First-principles data

crystal & case & method & remark & electronic contribution to the reaction energy [eV] & free energy of reaction, ΔG_r, at 200 °C and a partial pressure of 1 bar for each gas [eV] & free energy of reaction, ΔG_r, at 300 °C and a partial pressure of 1 bar for each gas [eV] & free energy of reaction, ΔG_r, at 400 °C and a partial pressure of 1 bar for each gas [eV] \\
\hline
the reaction Mo(N(CH3)2)4(g) + 2 CH3CH(CH3)OH(g) → Mo(s) + 2 CH3C(CH3)O(g) + 4 HN(CH3)2(g) & - & rev-vdW-DF2 & this method missed its lab check, putting depositions too far uphill & -0.17 & -2.67 & -3.16 & -3.65 \\
the reaction 11/3 CoAl(s) + Co(CO)3(NO)(g) → 4/3 Al2O3(s) + AlN(s) + 14/3 Co(s) + 3 C(s) & - & optB88-vdW//rev-vdW-DF2 & this method missed its lab check, putting depositions too far uphill & -16.10 & -14.33 & -13.97 & -13.61 \\
reaction Rh(acac)3(g) + 9 HCOOH(g) → Rh(s) + 24 CO(g) + 39/2 H2(g) & acac: acetylacetonate & RPBE//rev-vdW-DF2 & this method missed its lab check, putting depositions too far uphill & 26.37 & -1.41 & -6.09 & -10.79 \\
reaction Ir(C2H4)2Cp(g) + 125/12 O2(g) → Ir(s) + 9 CO2(g) + 11/3 H2(g) + 17/6 H2O(g) & - & r2SCAN+rVV10//rev-vdW-DF2 & this method missed its lab check, putting depositions too far uphill & -42.77 & -45.23 & -45.68 & -46.14 \\
reaction MoO2Cl2(g) + 5 SiH3N(CH3)2(g) → MoSi2(s) + 5 CH3NCH2(g) + SiCl2(g) + 2 SiO(g) + 10 H2(g) & - & r2SCAN+rVV10//rev-vdW-DF2 & this method missed its lab check, putting depositions too far uphill & 10.25 & 1.75 & 0.25 & -1.27 \\
reaction 1/2 [RuF5]2(g) + 5/2 HCOOH(g) → Ru(s) + 5/2 CO2(g) + 5 HF(g) & - & optB88-vdW//rev-vdW-DF2 & this method missed its lab check, putting depositions too far uphill & -3.14 & -6.15 & -6.74 & -7.33 \\
reaction TiBr4(g) + 4 SiH2I2(g) → TiSi2(s) + 2 SiI2(g) + 4 HBr(g) + 4 HI(g), per TiBr4 consumed & - & r2SCAN+rVV10//rev-vdW-DF2 & this method missed its lab check, putting depositions too far uphill & 9.12 & 5.70 & 5.06 & 4.42 \\
the reaction Ni(iPr-dad)2(g) + 2 SiH3N(CH3)2(g) → NiSi2(s) + 4 CH3C(CH2)NH2(g) + 2 CH3NCH2(g) + 2 C2H4(g) + 2 H2(g) & iPr-dad: 1,4-diisopropyl-1,4-diazabutadiene & rev-vdW-DF2 & this method missed its lab check, putting depositions too far uphill & 3.46 & -2.35 & -3.47 & -4.60 \\
reaction Pt(CH3)3Cp(g) + 1/2 Si2H6(g) → PtSi(s) + CpH(g) + 3/2 C2H4(g) + 5/2 H2(g) & - & RPBE//rev-vdW-DF2 & this method missed its lab check, putting depositions too far uphill & -1.29 & -3.60 & -4.01 & -4.42 \\
reaction 2 Ru(dmbd)(CO)3(g) + 3 SiH4(g) → Ru2Si3(s) + 6 C2H2(g) + 6 CO(g) + 10 H2(g) & dmbd: 2,3-dimethylbutadiene & optB88-vdW//rev-vdW-DF2 & this method missed its lab check, putting depositions too far uphill & 17.52 & 4.51 & 2.19 & -0.14 \\
the reaction 3 Ir(EtCp)(cod)(g) + 5 SiH4(g) → Ir3Si5(s) + 3 cyclo[C(CHCH3)CHCHCHCH](g) + 3 CHCCCH(g) + 6 C2H2(g) + 41/2 H2(g) & cod: 1,5-cyclooctadiene & optB88-vdW//rev-vdW-DF2 & this method missed its lab check, putting depositions too far uphill & 26.07 & 5.30 & 1.70 & -1.96 \\
reaction 4 Ti(CH3)Cl3(g) + 5/2 [AlH(CH3)2]2(g) → TiAl2(s) + 3 TiCl4(g) + 3 Al(CH3)3(g) + 5 CH4(g) & - & rev-vdW-DF2 & this method missed its lab check, putting depositions too far uphill & -3.05 & -5.05 & -5.52 & -5.98 \\
reaction 7/2 [AlH(CH3)2]2(g) + 1/3 [CuCl]3(g) → CuAl2(s) + 4 Al(CH3)3(g) + Al(CH3)2Cl(g) + 7/2 H2(g) & - & RPBE//rev-vdW-DF2 & this method missed its lab check, putting depositions too far uphill & 0.25 & -3.14 & -3.78 & -4.43 \\